Simulation summary

With DFT (PBEsol), we obtain for BaAu2Ge2 (I4/mmm) a (ρλ)_c of 13.32 10⁻¹⁶ Ω m².
Calculations on YZrTe (P4/nmm) with r2SCAN meta-GGA yield a (ρλ)_c of 30.72 10⁻¹⁶ Ω m².
Calculations on LaRuRhAs2 (I-4m2) with r2SCAN meta-GGA yield a (ρλ)_c of 17.28 10⁻¹⁶ Ω m².
With r2SCAN meta-GGA, we obtain for Ba4AgZn (P4/mmm) a (ρλ)_c of 28.87 10⁻¹⁶ Ω m².